crystal	space group	case	functional	cleavage stress σ at an opening of 2.2 Å (unrelaxed) [GPa]
hexagonal Ru	P63/mmc	(0001) cleavage with Ta replacing Ru atoms at the fracture plane, tantalum sheet concentration 5.26/nm², equivalent to 1 in every 3 primitive planar cells, neutral supercell, split at an interlayer distance of 2.13 Å	r2SCAN meta-GGA	7.67